Q: What does RPBE//r2SCAN+rVV10 give for the reaction Ga* + 3 F* + 2 Al(CH3)3(g) → Ga vacancy + GaF(CH3)2(g) + 2 AlF(CH3)2(g) at a top Ga atom (originally bonded to 5 F) on GaF3(01-12) at its fivefold site (2.01 nm² supercell) (remark: r2SCAN+rVV10 missed its lab check on which materials etch)?
A: The overall reaction energy per atom removed is -0.33 eV.

Q: What does r2SCAN ΔSCF on r2SCAN+rVV10 geometries give for an N atom (bonded to 2 C and Zr, and to Si of the surface; one of 3 alike) of intact adsorbed Zr(NMe2)4 on Si-terminated bare CoSi2(111) surface (outermost trilayer Si-Co-Si) (coverage = 0.91/nm2) (remark: not checked against measurements)?
A: The core-level N 1s binding-energy shift (relative to N bonded to 2 C and Zr in gaseous Zr(NMe2)4, after adding the adsorbate-free surface's work function) is 1.31 eV, the initial-state part of the N 1s shift (relative to N bonded to 2 C and Zr in gaseous Zr(NMe2)4, after adding the adsorbate-free surface's work function) is 3.38 eV and the final-state (screening) part of the N 1s shift (relative to N bonded to 2 C and Zr in gaseous Zr(NMe2)4, after adding the adsorbate-free surface's work function) is -2.07 eV.

Q: What does HSE06 hybrid DFT give for interstitial H near the a-HfO2/a-In3GaZn2O8 interface (6.3 Å from interface 1 in a-In3GaZn2O8, bonded to 1 O for q = +1 and to 2 In for q = -1) (remark: one site in one model; one charge is only metastable; the glass itself may hold the carrier; its depth differs with its charge; this method missed its lab check)?
A: The transition level above valence band of amorphous In3GaZn2O8 (+1/-1) is 3.20 eV, the transition level below conduction band of amorphous In3GaZn2O8 (+1/-1) is -0.94 eV, the transition level above valence band of amorphous HfO2 (+1/-1) is 3.37 eV and the transition level below conduction band of amorphous HfO2 (+1/-1) is 2.19 eV.

Q: What does PBE0-D3(BJ) give for the gas-phase reaction InCl2(NHiPr) → InCl2(NH2) + propene?
A: The magnitude of the transition state's imaginary frequency is 1863 cm-1, the C-H distance in the transition state (breaking bond) is 1.598 Å, the N-C distance in the transition state (breaking bond) is 1.535 Å and the N-H distance in the transition state (forming bond) is 1.193 Å.

Q: What does r2SCAN+rVV10 give for the removal of one surface atom as Rh(g) on initially bare Rh(111), after adsorbing 1.3 H per nm² (0.75 nm² cell) (remark: not checked against measurements; an upper bound; its electronic state is in doubt; r2SCAN+rVV10's magnetism here may be an artefact)?
A: The removal energy (at the easiest site found, with any ligands taken from the surface) is 7.17 eV.

Task: estimate the RPBE//rev-vdW-DF2 result for the surface reaction CCHCCHC_ads → CCHC_ads + CHC_ads on Ru(0001) with an O precoverage of 9.8 × 10¹⁴ atoms/cm² (supercell area of 1.02 nm²) (remark: not checked against measurements; the layer rearranges into a higher form than its reference, and a lower one may exist).
Answer: reaction energy (each species adsorbed separately) 0.58 eV

Task: estimate the scalar-relativistic LDA result for an isolated neutral Li–Ge atom pair (lowest-energy state found, classical scattering from the repulsive branch, as a function of c.m. collision energy) (remark: not checked against measurements).
Answer: momentum-transfer cross section (at 100 eV) 1.65 Å², momentum-transfer cross section (at 300 eV) 0.844 Å², momentum-transfer cross section (at 1000 eV) 0.334 Å² and momentum-transfer cross section (at 3000 eV) 0.127 Å²

Q: What does r2SCAN meta-GGA give for migration of the Pt interstitial in α-quartz SiO2 (path: the lowest for long-range travel along one line, charge 0) (remark: a rival form or path lies close; not checked against measurements)?
A: The migration barrier at a hydrostatic volume change of -1.5% is 0.470 eV, the migration barrier at a hydrostatic volume change of +1.5% is 0.466 eV, the migration barrier at -2% biaxial strain in the (001) plane is 0.508 eV, the migration barrier at +2% biaxial strain in the (001) plane is 0.440 eV, the migration barrier at -1% strain under uniaxial stress along [100] in the most favourable orientation is 0.473 eV and the migration barrier at +1% strain under uniaxial stress along [100] in the most favourable orientation is 0.465 eV.

Task: estimate the DFT-LDA result for lanthanum-doped wurtzite AlN (33.3% of cation sites) ((0001) film, -2% biaxial strain, one Al32La16N48 SQS) (remark: not checked against measurements).
Answer: lattice constant a 3.280 Å and lattice constant c 5.443 Å

Q: What does PBEsol on r2SCAN+rVV10 geometries give for a free-standing (011) film of 8 cation layers cut from polar orthorhombic (Pca21) HfO2 (polar axis c, with 3 × (O replaced by NH) on each face per 37 Å² cell) (remark: not checked against measurements; sensitive to the arrangement of H)?
A: The vacuum level at the polarization's positive face minus that at its negative face is -1.19 eV.

Q: What does rev-vdW-DF2//r2SCAN+rVV10 give for RuO4 adsorbed on amorphous Al2O3 with 7.2 F per nm² (1.11 nm² cell) (remark: not checked against measurements; one patch of a glass that a learned potential made; the slab has a lower form)?
A: The molecular adsorption energy (negative if bound) is -0.76 eV.

Task: estimate the binary-encounter-Bethe (BEB) theory on Hartree-Fock orbitals with an ωB97M-V threshold result for gaseous SnH2(tBu) (name: (tert-butyl)dihydridotin) (remark: not checked against measurements).
Answer: total electron-impact ionization cross section at 8 eV 0.0869 Å², total electron-impact ionization cross section at 10 eV 0.522 Å², total electron-impact ionization cross section at 12 eV 1.21 Å², total electron-impact ionization cross section at 15 eV 2.83 Å², total electron-impact ionization cross section at 20 eV 6.44 Å² and total electron-impact ionization cross section at 30 eV 11.5 Å²

Task: estimate the r2SCAN with spin–orbit coupling + Boltzmann transport with a constant mean free path result for hexagonal ScAuAl (space group P-62c, #190) (r2SCAN lattice parameters and atomic positions) (remark: not checked against measurements).
Answer: transverse orbital magnetoresistance Δρ/ρ (averaged over three axes, with field times mean free path at 100 T nm) 2.1 %, transverse orbital magnetoresistance Δρ/ρ (averaged over three axes, with field times mean free path at 1000 T nm) 38 %, longitudinal orbital magnetoresistance Δρ/ρ (averaged over three axes, with field times mean free path at 100 T nm) 0.61 % and longitudinal orbital magnetoresistance Δρ/ρ (averaged over three axes, with field times mean free path at 1000 T nm) 8.6 %

Task: estimate the HSE06 on r2SCAN geometries result for an O atom (bonded to 1 In, 2 Ga and 1 Zn; 3.67 Å from the defect) at an O vacancy (charge +2; the missing O was bonded to 1 Ga and 3 Zn; nearest metals Ga at 2.3 Å, Zn at 2.6 Å, Zn at 3.1 Å, Zn at 3.5 Å and Ga at 3.6 Å) in amorphous InGaZnO4 of low density (5.53 g/cm³) (remark: such values missed their lab check; a learned potential made the glass).
Answer: quadrupole coupling C_Q of ¹⁷O -3.10 MHz

Q: What does LAK on r2SCAN+rVV10 geometries give for 2H-WS2 (P63/mmc) with a substitutional As_S density of 3.7×10²⁰ cm⁻³ (1% of the S sublattice) (neutral dopants periodically arranged in the layered bulk, cell fixed to the undoped r2SCAN+rVV10 one, spin-orbit interaction omitted) (remark: the same calculation in HSE06 missed its lab check)?
A: The optical effective mass along c (undoped host with as many holes in rigid bands) is 0.753 m_e and the optical effective mass perpendicular to c (undoped host with as many holes in rigid bands) is 0.665 m_e.

Task: estimate the r2SCAN-D4//ωB97X-D3(BJ) result for the gas-phase dissociative ionization e⁻ + MeCpH → C5H5 (SMILES [C]1=CC=CC1) + CH3⁺ + 2 e⁻ (parent molecule: 1-methylcyclopentadiene).
Answer: thermochemical threshold energy at 0 K 14.41 eV